DFT results

At the r2SCAN+D4 level, CaCdI4 (P2/m) shows a cell volume per atom of 38.9 Å^3/atom.

At the GGA-PBE level, VHf$_{2}$NbO$_{8}$ (Cmm2) (remark: doubtful) shows a density of electronic states g(E) within roughly 0.4 eV on either side of the Fermi level of 0.305 states/eV per atom and a spin polarization near the Fermi level of 96.38 %.